Computed values

We ran ωB97X-D3(BJ) on the gas-phase ligand exchange Rh(CH2CHCHCH2)Cp + Al(CH3)3 → Rh(CH2CHCHCH2)(CH3) + Al(CH3)2Cp and found that its reaction entropy at 298 K and 1 bar is 24.3 J/(mol K).
When the formation of Ta(N(CH3)2)(CH3)2Cl2 and SiH3CH3 from Ta(CH3)3Cl2 and SiH3N(CH3)2 by gas-phase ligand exchange is calculated with ωB97X-D3(BJ), the reaction entropy at 298 K and 1 bar is -13.1 J/(mol K) and the zero-point contribution to the reaction enthalpy is 2.8 kJ/mol.
We ran ωB97X-D3(BJ) on the gas-phase ligand exchange Rh(EtCp)(CO)2 + AlH3 → RhH(CO)2 + AlH2(EtCp) and found that its reaction entropy at 298 K and 1 bar is 48.5 J/(mol K) and its zero-point contribution to the reaction enthalpy is 2.4 kJ/mol.
We ran ωB97X-D3(BJ) on the gas-phase reaction Hf(MeCp)2(CH3)2 + cyclo[NHSiH2NHSiH2] → Hf(NHSiH2NHSiH2CH3)(MeCp)2(CH3) (second reactant: a molecular model of a silazane ring of two Si; surface modeled: silicon nitride) (remark: a structure keeps a stray imaginary mode) and found that its reaction entropy at 298 K and 1 bar is -175.5 J/(mol K) and its zero-point contribution to the reaction enthalpy is 9.6 kJ/mol.
When the gas-phase conversion of Al(CH3O)(CH3)2 to Al(CH3O)2(CH3) via protonolysis by CH3OH with release of CH4 is calculated with ωB97X-D3(BJ), the reaction entropy at 298 K and 1 bar is -27.1 J/(mol K) and the zero-point contribution to the reaction enthalpy is 0.8 kJ/mol.
When the gas-phase conversion of MoF6 to Mo(PH2)F5 via protonolysis by PH3 with release of HF is calculated with ωB97X-D3(BJ), the reaction entropy at 298 K and 1 bar is 14.1 J/(mol K) and the zero-point contribution to the reaction enthalpy is 3.5 kJ/mol.
When the gas-phase reaction Hf(MeCp)2(CH3)2 + Si(OH)(CH3)(OSiH3)2 → Hf(OSi(CH3)(OSiH3)2)(MeCp)2(CH3) + CH4 (second reactant: a molecular model of a silanol beside a methyl; surface modeled: a low-k organosilicate) is calculated with ωB97X-D3(BJ), the reaction entropy at 298 K and 1 bar is -73.0 J/(mol K) and the zero-point contribution to the reaction enthalpy is 3.4 kJ/mol.
We ran ωB97X-D3(BJ) on the gas-phase conversion of Sc(NH2)2Cl to Sc(NH2)3 via protonolysis by NH3 with release of HCl and found that its reaction entropy at 298 K and 1 bar is -8.2 J/(mol K) and its zero-point contribution to the reaction enthalpy is -12.7 kJ/mol.
When gas-phase ligand exchange between GaH2F and SiH4 to form GaH3 and SiH3F is calculated with ωB97X-D3(BJ), the reaction entropy at 298 K and 1 bar is -0.9 J/(mol K) and the zero-point contribution to the reaction enthalpy is -0.6 kJ/mol.
We ran ωB97X-D3(BJ) on the gas-phase conversion of W(NH2)3F3 to W(NH2)4F2 via protonolysis by NH3 with release of HF and found that its reaction entropy at 298 K and 1 bar is -2.8 J/(mol K) and its zero-point contribution to the reaction enthalpy is -4.3 kJ/mol.
When the gas-phase abstraction Rh(EtCp)(chd) + OH → Rh(cyclo[C(CHCH3)CHCHCHCH])(chd) + H2O (chd: 1,3-cyclohexadiene) is calculated with ωB97X-D3(BJ), the reaction entropy at 298 K and 1 bar is 25.1 J/(mol K) and the zero-point contribution to the reaction enthalpy is -4.8 kJ/mol.
When the gas-phase silylation CrO2Cl2 + Si2Cl6 → CrO2(SiCl3)Cl + SiCl4 is calculated with ωB97X-D3(BJ) (remark: a species has a lower, rearranged form), the reaction entropy at 298 K and 1 bar is 6.0 J/(mol K) and the zero-point contribution to the reaction enthalpy is -1.1 kJ/mol.
We ran ωB97X-D3(BJ) on the gas-phase protolysis Pt(MeCp)(CH3)3 + H2O2 → Pt(MeCp)(CH3)2(OOH) + CH4 and found that its reaction entropy at 298 K and 1 bar is -30.4 J/(mol K).